Computed values

single Au atom adsorbed on monolayer WSe<sub>2</sub> by r2SCAN+rVV10 => distance to the nearest Se atom (at its lowest site) 2.53 Å, height above the clean surface's outermost atom (at its lowest site) 2.24 Å, Bader charge (at its lowest site) -0.13 e, magnitude of its Hirshfeld spin moment (at its lowest site) 0.62 μB